First-principles data

With HSE06 on r²SCAN geometries, we obtain for a Ga atom (bonded to 4 O; 2.88 Å from the defect) at an O vacancy (charge +2; the missing O was bonded to 2 Ga; nearest metals Ga at 2.7 Å, Ga at 2.7 Å, Ga at 2.9 Å, Ga at 2.9 Å and Ga at 3.4 Å) in amorphous In-Ga oxide (In:Ga = 1:5) (remark: such values missed their lab check; a learned potential made the glass; includes a lasting rearrangement of the glass) a ⁷¹Ga NMR quadrupolar coupling parameter C_Q of -25.3 MHz.

Calculations on a Ga atom (bonded to 4 O; 3.56 Å from the defect) at interstitial H (charge -1; as H on metal; nearest metals Ga at 1.5 Å, Zn at 2.4 Å, Ga at 2.5 Å, Ga at 2.9 Å and Ga at 3.3 Å) in amorphous Ga-Zn-O with Ga:Zn = 2:1 with r2SCAN (remark: such values missed their lab check; a learned potential made the glass; usually not the lowest form at this charge; the sign means little, as η is near 1) yield a ⁷¹Ga NMR quadrupolar coupling parameter C_Q of 13.8 MHz and an EFG asymmetry parameter η of 0.95.

With r2SCAN, we obtain for a Ga atom (bonded to 5 O; 3.58 Å from the defect) at an O vacancy (charge +2; the missing O was bonded to 2 In and 1 Ga; nearest metals In at 2.3 Å, Ga at 2.7 Å, In at 2.8 Å, Ga at 3.1 Å and Ga at 3.3 Å) in amorphous oxide with a metal composition of In:Ga:Zn = 1:4:1 (remark: such values missed their lab check; a learned potential made the glass; the sign means little, as η is near 1) a ⁷¹Ga NMR quadrupolar coupling parameter C_Q of 14.6 MHz and an EFG asymmetry parameter η of 0.90.

Calculations on a Ga atom (bonded to 4 O; 3.61 Å from the defect) at interstitial H (charge +1; as a hydroxyl; nearest metals Ga at 2.4 Å, Zn at 2.6 Å, Ga at 2.6 Å, Zn at 3.1 Å and Ga at 3.1 Å) in amorphous Ga-Zn oxide (Ga:Zn = 5:1) with HSE06 on r²SCAN geometries (remark: such values missed their lab check; a learned potential made the glass; includes a lasting rearrangement of the glass) yield a ⁷¹Ga NMR quadrupolar coupling parameter C_Q of 13.4 MHz.

With HSE06 on r²SCAN geometries, we obtain for a Ga atom (bonded to 4 O; to 5 O without the defect; 2.11 Å from the defect) at an O vacancy (charge +2; the missing O was bonded to 3 Ga; nearest metals Ga at 1.8 Å, Ga at 2.1 Å, Ga at 2.8 Å, In at 3.1 Å and Ga at 3.5 Å) in amorphous In-Ga oxide (In:Ga = 1:2) (remark: such values missed their lab check; a learned potential made the glass) a ⁷¹Ga NMR quadrupolar coupling parameter C_Q of -22.7 MHz.

With LAK on r²SCAN geometries, we obtain for a Ga atom (bonded to 4 O; 2.62 Å from the defect) at interstitial H (charge -1; as a hydroxyl; nearest metals Zn at 2.5 Å, Ga at 2.6 Å, Ga at 2.6 Å, Zn at 2.7 Å and Zn at 2.9 Å) in amorphous Ga-Zn-O with Ga:Zn = 1:1 (remark: such values missed their lab check; a learned potential made the glass; metals trap two of the electrons) a ⁷¹Ga NMR quadrupolar coupling parameter C_Q of -17.0 MHz.

With LAK on r²SCAN geometries, we obtain for a Ga atom (bonded to 4 O; 2.49 Å from the defect) at interstitial H (charge -1; as H on metal; nearest metals Ga at 1.6 Å, Ga at 2.5 Å, Ga at 3.0 Å, Ga at 3.2 Å and Ga at 3.3 Å) in Ga₂O₃ with an amorphous structure (remark: such values missed their lab check; a learned potential made the glass; usually not the lowest form at this charge; includes a lasting rearrangement of the glass) a ⁷¹Ga NMR quadrupolar coupling parameter C_Q of -19.3 MHz.

With r2SCAN, we obtain for a Ga atom (bonded to 4 O at 1.83 to 1.87 Å) (the 3rd highest in coupling of 3 such) in amorphous Ga-Zn-O with Ga:Zn = 1:2 (pristine structure from quench run 5) (remark: such values missed their lab check; a learned potential made the glass; the sign means little, as η is near 1) a ⁷¹Ga NMR quadrupolar coupling parameter C_Q of -8.6 MHz and an EFG asymmetry parameter η of 0.97.

Calculations on a Ga atom (bonded to 4 O; 3.46 Å from the defect) at interstitial H (charge -1; as a hydroxyl; nearest metals In at 2.3 Å, Ga at 2.5 Å, Ga at 2.6 Å, Ga at 2.7 Å and Zn at 3.0 Å) in amorphous oxide with a metal composition of In:Ga:Zn = 2:3:1 with r2SCAN (remark: such values missed their lab check; a learned potential made the glass; metals trap two of the electrons, and in HSE06 such forms are almost never as stable as charge +1; includes a lasting rearrangement of the glass; the sign means little, as η is near 1) yield a ⁷¹Ga NMR quadrupolar coupling parameter C_Q of -14.4 MHz and an EFG asymmetry parameter η of 0.94.

Calculations on a Ga atom (bonded to 5 O; 3.74 Å from the defect) at an O vacancy (charge 0; the missing O was bonded to 2 In and 2 Ga; nearest metals In at 1.8 Å, Ga at 1.8 Å, In at 2.1 Å, Ga at 2.3 Å and Ga at 3.7 Å) in amorphous In-Ga-O with In:Ga = 2:1 with LAK on r²SCAN geometries (remark: such values missed their lab check; a learned potential made the glass) yield a ⁷¹Ga NMR quadrupolar coupling parameter C_Q of 15.6 MHz.

Calculations on a Ga atom (bonded to 4 O; 3.23 Å from the defect) at interstitial H (charge +1; as a hydroxyl; nearest metals Ga at 2.5 Å, Ga at 2.5 Å, In at 2.8 Å, In at 2.8 Å and Ga at 3.2 Å) in InGaZnO₄ with an amorphous structure with LAK on r²SCAN geometries (remark: such values missed their lab check; a learned potential made the glass; includes a lasting rearrangement of the glass) yield a ⁷¹Ga NMR quadrupolar coupling parameter C_Q of -32.0 MHz.

With LAK on r²SCAN geometries, we obtain for a Ga atom (bonded to 4 O; 3.91 Å from the defect) at interstitial H (charge -1; as H on metal; nearest metals In at 1.8 Å, In at 1.9 Å, Ga at 2.9 Å, Ga at 3.0 Å and Ga at 3.1 Å) in amorphous oxide with a metal composition of In:Ga:Zn = 3:2:1 (remark: such values missed their lab check; a learned potential made the glass; usually not the lowest form at this charge; includes a lasting rearrangement of the glass) a ⁷¹Ga NMR quadrupolar coupling parameter C_Q of 32.2 MHz.